[transition-state theory on r²SCAN+rVV10] hydroxylated monoclinic ZrO₂(1̄11) facet bearing 4.5 bridging OH groups per square nanometer, reaction Ru(tmm)(CO)3 → Ru(tmm)(CO)2* + CO (Ru(tmm)(CO)3 = tricarbonyl(trimethylenemethane)ruthenium) at a full inhibitor layer of bis(dimethylamino)dimethylsilane (bound by SiMe2(NMe2)2 + H* → SiC4H12N* + C2H7N; 2.3 per nm²), less one molecule per cell,, 1.33 nm² cell, gas at 10 Pa (remark: not checked against measurements; an unconfirmed saddle; with estimated vibrations): E_a(from adsorbed state, 250 °C) in the Arrhenius rate law = 1.64 eV, log10 of the prefactor of the reaction from the adsorbed state in s⁻¹ at 250 °C = 13.1, common logarithm of the forward reaction rate coefficient (per second, from the adsorbed state) at 250 °C = -2.7, log10 k_r (reverse reaction, k_r in s⁻¹) at 250 °C = 8.6, log10 of the reaction probability at 250 °C = -10.5
[transition-state theory on r²SCAN+rVV10] amorphous Al₂O₃ with 7.2 OH per 100 Å² of surface, reaction O-H* + MoO2Cl2 → O-MoO2Cl* + HCl at a full inhibitor layer of benzotriazole (bound by benzotriazole + OH* → C6H4N3* + H2O; 3.6 per nm²), 1.11 nm² cell, gas at 10 Pa (remark: not checked against measurements; one patch of a glass that a learned potential made; the slab has a lower form; with estimated vibrations): E_a(from adsorbed state, 400 °C) in the Arrhenius rate law = 1.34 eV, log10 of the prefactor of the reaction from the adsorbed state in s⁻¹ at 400 °C = 11.3, common logarithm of the forward reaction rate coefficient (per second, from the adsorbed state) at 400 °C = 1.3, log10 k_r (reverse reaction, k_r in s⁻¹) at 400 °C = 9.0, E_a for desorption of the gaseous product (Arrhenius, 400 °C) = 0.52 eV, log10(A_des / s⁻¹) for the gaseous product at 400 °C = 16.1
[transition-state theory on rev-vdW-DF2//r²SCAN+rVV10] bare Cu(111) slab, reaction Ru(EtCp)2 → C14H17Ru* + H* (by C-H scission; Ru(EtCp)2 = bis(ethylcyclopentadienyl)ruthenium) at a full inhibitor layer of pyrrole (bound by pyrrole → C4H4N* + ½ H2; 4.0 per nm²), 1.48 nm² cell, gas at 10 Pa (remark: not checked against measurements; with estimated vibrations): E_a(from adsorbed state, 250 °C) in the Arrhenius rate law = 1.77 eV, common logarithm of the forward reaction rate coefficient (per second, from the adsorbed state) at 250 °C = -3.2, log10 of the reaction probability at 250 °C = -13.6
[transition-state theory on ωB97M-V//r²SCAN+rVV10] SiOCH, modeled as methylated amorphous SiO₂ with 2.8 Si-CH₃ and 1.4 OH per nm², reaction O-H* + PCl3 → O-PCl2* + HCl, 1.45 nm² cell, gas at 10 Pa (remark: r2SCAN+rVV10 missed its lab check on sticking probabilities; one patch of a glass that a learned potential made; the slab may have a lower form): E_a(from adsorbed state, 250 °C) in the Arrhenius rate law = 1.57 eV, common logarithm of the forward reaction rate coefficient (per second, from the adsorbed state) at 250 °C = -3.5, log10 k_r (reverse reaction, k_r in s⁻¹) at 250 °C = -5.4, log10 of the reaction probability at 250 °C = -15.1
[transition-state theory on optB88-vdW//r²SCAN+rVV10] bare Ru(0001) slab, reaction HfCp(NMe2)3 → C11H22HfN3* + H* (by C-H scission; HfCp(NMe2)3 = (cyclopentadienyl)tris(dimethylamido)hafnium) at a full inhibitor layer of 3-hexyne (bound by hexyne → C6H9* + ½ H2; 3.2 per nm²), less one molecule per cell,, 1.57 nm² cell, gas at 10 Pa (remark: not checked against measurements; with estimated vibrations): E_a(from adsorbed state, 250 °C) in the Arrhenius rate law = 1.01 eV, common logarithm of the forward reaction rate coefficient (per second, from the adsorbed state) at 250 °C = -1.4, log10 k_r (reverse reaction, k_r in s⁻¹) at 250 °C = 9.4, log10 of the reaction probability at 250 °C = -12.6
[transition-state theory on optB88-vdW//r²SCAN+rVV10] NH₂/NH-terminated amorphous Si₃N₄ (4.3 NH₂/nm², 4.3 NH/nm²), reaction N-H* + Ru(EtCp)2 → N-Ru(EtCp)* + EtCpH (Ru(EtCp)2 = bis(ethylcyclopentadienyl)ruthenium) at a full inhibitor layer of butanoic acid (bound by nPrCOOH + NH2* → C4H7O2* + NH3; 4.3 per nm²), less one molecule per cell,, 1.16 nm² cell, gas at 10 Pa (remark: not checked against measurements; an unconfirmed saddle; its edge-sharing tetrahedra may be unusually reactive; one patch of a glass that a learned potential made; the slab has a lower form; with estimated vibrations): E_a(from adsorbed state, 250 °C) in the Arrhenius rate law = 3.77 eV, common logarithm of the forward reaction rate coefficient (per second, from the adsorbed state) at 250 °C = -23.4, log10 k_r (reverse reaction, k_r in s⁻¹) at 250 °C = 1.8, log10 of the reaction probability at 250 °C = -33.0
[transition-state theory on optB88-vdW//r²SCAN+rVV10] Si(100)-(2×1) with one Si–NH₂ and one Si–H per dimer and all Si–NH₂ sites along the same edge of the row, reaction N-H* + SiMe3(NMe2) → N-SiMe3* + HNMe2 (SiMe3(NMe2) = (dimethylamino)trimethylsilane), 1.18 nm² cell, gas at 10 Pa (remark: r2SCAN+rVV10 missed its lab check on sticking probabilities): E_a(from adsorbed state, 250 °C) in the Arrhenius rate law = 1.24 eV, common logarithm of the forward reaction rate coefficient (per second, from the adsorbed state) at 250 °C = -1.3, log10 k_r (reverse reaction, k_r in s⁻¹) at 250 °C = -3.0, log10 of the reaction probability at 250 °C = -13.0
[transition-state theory on r²SCAN+rVV10] bare W(110) slab, reaction HfCl4 → HfCl3* + Cl* at a full inhibitor layer of butylamine (bound by BuNH2 → C4H10N* + ½ H2; 6.1 per nm²), 1.48 nm² cell, gas at 10 Pa (remark: not checked against measurements; a higher saddle may lie on the way; from a constrained structure, not a true saddle; the top may be a constrained point on the way into the layer; with estimated vibrations): E_a(from adsorbed state, 250 °C) in the Arrhenius rate law = 3.12 eV, log10 of the prefactor of the reaction from the adsorbed state in s⁻¹ at 250 °C = 11.8, common logarithm of the forward reaction rate coefficient (per second, from the adsorbed state) at 250 °C = -18.3, log10 k_r (reverse reaction, k_r in s⁻¹) at 250 °C = -0.3, log10 of the forward rate per site in s⁻¹ at 250 °C, ignoring the reverse reaction = -28.4